Calculated properties

cubic distrontium silicide (space group Fm-3m) (+0.8% biaxial strain in the (001) plane) was studied in CHGNet 0.3.0 (machine-learned potential), where its energy relative to the unstrained structure equals 0.900 meV atom⁻¹ and its ⟨σ_∥⟩ (tension positive) equals 0.481 GPa. Within PET-OMat-S (machine-learned potential), LiAgGa2Te4 (space group I-4) (+3.6% uniaxial strain along [110]) is found to have an energy relative to the unstrained structure of 4.425 meV atom⁻¹ and a uniaxial tensile stress (negative in compression) of 1.219 GPa. Within LDA, ThNBr (space group P4/nmm) (-0.5% biaxial strain in the (001) plane) (remark: doubtful: it relaxed to a cell whose proportions differ from the given one's by over 8%) is found to have an energy relative to the unstrained structure of 0.533 meV atom⁻¹ and a ⟨σ_∥⟩ (tension positive) of -0.850 GPa. Within modified Tersoff (force field), BC8 silicon (-1.5% uniaxial strain along [001]) is found to have an energy relative to the unstrained structure of 0.586 meV atom⁻¹ and a uniaxial tensile stress (negative in compression) of -0.703 GPa. Within SevenNet-l3i5 (machine-learned potential), SrCa2LaNi (space group P4/mmm) (-1.5% biaxial strain in the (100) plane) is found to have an energy relative to the unstrained structure of 2.954 meV atom⁻¹ and a ⟨σ_∥⟩ (tension positive) of -0.882 GPa. Within PBEsol, ordered In0.5Al0.5N (space group R3m) (-1.6% biaxial strain in the (10-10) plane) is found to have an energy relative to the unstrained structure of 6.764 meV atom⁻¹ and a ⟨σ_∥⟩ (tension positive) of -5.149 GPa. Within r2SCAN+SOC, LaAuSe2 (space group Pnnm) (-4.5% biaxial strain in the (010) plane) is found to have an energy relative to the unstrained structure of 12.57 meV atom⁻¹ and a ⟨σ_∥⟩ (tension positive) of -1.626 GPa. Within LDA, rutile lead dioxide (+2.4% biaxial strain in the (100) plane) is found to have an energy relative to the unstrained structure of 7.031 meV atom⁻¹ and a ⟨σ_∥⟩ (tension positive) of 3.471 GPa. Within r2SCAN, HP3-silicon disulfide (-0.8% biaxial strain in the (100) plane) is found to have an energy relative to the unstrained structure of 0.835 meV atom⁻¹ and a ⟨σ_∥⟩ (tension positive) of -0.676 GPa. Within r2SCAN, BaSrCdAs2 (space group Cmc21) (-3% biaxial strain in the (001) plane, other dimensions held) is found to have an energy relative to the unstrained structure of 21.34 meV atom⁻¹ and a ⟨σ_∥⟩ (tension positive) of -3.987 GPa. zinc-blende GaN (space group F-43m) (-3% biaxial strain in the (110) plane, other dimensions held) was studied in PET-MAD-S 1.6 (machine-learned potential), where its energy relative to the unstrained structure equals 31.77 meV atom⁻¹ and its ⟨σ_∥⟩ (tension positive) equals -15.91 GPa. Within PBEsol, ZnGa2SiAs4 (space group I-42m) (+2% biaxial strain in the (100) plane, other dimensions held) is found to have an energy relative to the unstrained structure of 8.583 meV atom⁻¹ and a ⟨σ_∥⟩ (tension positive) of 2.994 GPa. AgHg2BSe4 (space group I-4) (-1.6% biaxial strain in the (001) plane) was studied in MACE-MPA-0 (machine-learned potential), where its energy relative to the unstrained structure equals 1.769 meV atom⁻¹ and its ⟨σ_∥⟩ (tension positive) equals -0.723 GPa. Ge5Si (space group I-4m2) (+0.8% biaxial strain in the (001) plane) was studied in rSCAN, where its energy relative to the unstrained structure equals 1.206 meV atom⁻¹ and its ⟨σ_∥⟩ (tension positive) equals 1.157 GPa. Within OFR2, HfNb2N (space group P4/nmm) (+3% biaxial strain in the (001) plane) is found to have an energy relative to the unstrained structure of 23.04 meV atom⁻¹ and a ⟨σ_∥⟩ (tension positive) of 8.034 GPa. KAgC2 (space group P4/mmm) (-2.25% biaxial strain in the (110) plane) was studied in rMS-RPBEl, where its energy relative to the unstrained structure equals 13.22 meV atom⁻¹ and its ⟨σ_∥⟩ (tension positive) equals -3.693 GPa.